As4Ga3In2Sb [Cm, no. 8] by MACE-MPA-0 (machine-learned potential) -> bulk modulus 52 GPa
Ag2Cu2Zn [I4/mmm, no. 139] by LAK -> density of states within about 0.2 eV of the Fermi level 0.271 states/eV per atom
AgF6Fr2Ga [Fm-3m, no. 225], under biaxial strain of +0.75% in the (111) plane by r²SCAN (remark: without LO-TO splitting) -> highest zone-center phonon frequency 497 cm-1
AlZnZr [I4mm, no. 107] by GGA-PBEsol -> elastic Debye temperature 327.7 K
NTiZr [Cmmm, no. 65] by rSCAN -> density of states within about 0.4 eV of the Fermi level 0.514 states/eV per atom
AuBr2Cs [C2/m, no. 12] by r²SCAN -> volume 56.6 Å³/atom
Ge3C [R3m], -0.75% uniaxial strain along [11-20] by r²SCAN (remark: doubtful) -> electron-phonon coupling constant λ 0.213, electrons' mean free path at 300 K 13.10 nm
Al6Cu2Pt3Rh [I4mm, no. 107], under biaxial strain of +2% in the (001) plane by r²SCAN -> lattice constant a 4.421 Å, lattice constant c 17.19 Å, density 9.655 g/cm³, mean distance to the nearest neighbour 2.614 Å, shortest distance from Rh to its first shell of neighbours 2.619 Å, longest distance from Rh to its first shell of neighbours 3.126 Å
Cd5SSe4 [I-4, no. 82] by GGA-PBEsol -> elastic Debye temperature 188.7 K
Cd2S3Se2Zn3 [Imm2, no. 44] by GGA-PBEsol (remark: without LO-TO splitting) -> highest zone-center phonon frequency 305 cm-1
Mg2Hf5Zr3Zn2 [Imm2] by LDA (remark: doubtful: it includes the strain energy of another functional's geometry) -> energy of mixing from MgZr4Zn and MgHf4Zn in the P4/mmm structure 12.06 meV/atom
NbPt2 [I4/mmm] by r²SCAN -> lattice constant a 3.400 Å, lattice constant c 8.424 Å, density 16.47 g/cm³, mean distance to the nearest neighbour 2.749 Å
HfZn5 [Cmmm, no. 65] by LDA (remark: doubtful: it includes the strain energy of another functional's geometry) -> formation energy -0.12 eV/atom
BeCd2SSe2 [P3m1, no. 156] by M11 -> calculated band gap 5.08 eV
Cs2NaLiTeSe [I212121] by GGA-PBEsol -> volume 33.7 Å³/atom
C4Si3Ti [Cm, no. 8] by r²SCAN -> density 3.395 g/cm³, mean distance to the nearest neighbour 1.900 Å, lattice constant a 10.49 Å, lattice constant b 3.129 Å, lattice constant c 5.453 Å, β of the conventional cell 100.1 °
ZrMoS4 [Cm] by HSE06+D3(BJ) -> formation energy -1.22 eV/atom
AuIn3As2Te2 [P-4m2], at 4 GPa by OFR2 -> volume 28.4 Å³/atom
CoEuFeP2 [I-4m2, no. 119] by GGA-PBEsol -> density 7.487 g/cm³, mean distance to the nearest neighbour 2.348 Å, lattice constant a 3.699 Å, lattice constant c 10.66 Å, mean distance from the Eu site to its 20 nearest neighbours 3.245 Å
Ge2NbSc2Ta [P-4m2, no. 115] by PET-MAD-S 1.6 (machine-learned potential) -> volume 19.1 Å³/atom
YbHgSn [P63mc], -2% biaxial strain in the (0001) plane by r²SCAN -> energy relative to the unstrained cell 8.607 meV/atom, mean in-plane stress, positive in tension -2.764 GPa
Zn2OS [I-42d] by GGA-PBEsol -> volume 15.0 Å³/atom
Y2Se3 [P21/m] by GGA-PBEsol (remark: doubtful) -> mean electronic relative permittivity 7.201, mean lattice thermal conductivity at 300 K 2.772 W/(m K), mean lattice thermal conductivity at 300 K with a single isotope of each element 2.799 W/(m K), long-wavelength refractive index (mean over directions) 2.683
BGaP2 [R3m, no. 160], under biaxial strain of +1% in the (0001) plane by HSE -> calculated smallest direct gap 1.985 eV
Sc2Co4BCSi2 [Amm2] by vdW-DF3-opt2 -> volume 11.3 Å³/atom
Cs3NaO8W2 [P-3m1, no. 164] by r²SCAN -> volume 20.7 Å³/atom
InIrRhTi [I-4m2, no. 119], under biaxial strain of +0.5% in the (001) plane by SCAN+rVV10 -> density of states within about 0.2 eV of the Fermi level 0.269 states/eV per atom, mean Fermi velocity 6.782 10⁵ m/s, energy relative to the unstrained cell 0.455 meV/atom, mean in-plane stress, positive in tension 1.508 GPa
AlCuNiW [F-43m, no. 216] by HSE -> calculated band gap 0.00 eV
Pd4InGaAl4 [C2/m], -3% uniaxial strain along [001] by r²SCAN -> lattice constant a 12.69 Å, lattice constant b 4.348 Å, lattice constant c 7.272 Å, density 7.217 g/cm³, mean distance to the nearest neighbour 2.515 Å, shortest distance from Ga to its first shell of neighbours 2.508 Å
Nb2Ti6VZn3 [Cmmm, no. 65] by r²SCAN -> formation energy -0.09 eV/atom
AlIn2N3 [P-3m1, no. 164], under 6 GPa by GGA-PBEsol -> volume 10.8 Å³/atom
C3NbTiW [Cm, no. 8] by HSEsol -> calculated band gap 0.00 eV